Simulation summary

TiN/2.9 nm HfO2/0.4 nm SiO2 gate stack with a capping plane containing 1 Al and 1 Y and a contact plane containing 1 Pt | Tsu-Esaki tunnelling with the PBEsol/HSE06 barrier and PBEsol band mass | log₁₀ J_g -6.13 A/cm²
HfN–HfO2–SiO2 heterostructure with 2.1 nm of HfO2, 0.5 nm of SiO2, an oxygen plane hosting 3 N and a contact plane hosting 4 Mo | Tsu-Esaki tunnelling with the PBEsol/HSE06 barrier and PBEsol band mass | log₁₀ J_g -4.02 A/cm²